DFT results

K4TlF5 (space group Immm, No. 71) / HSE06 / calculated energy band gap 4.6 eV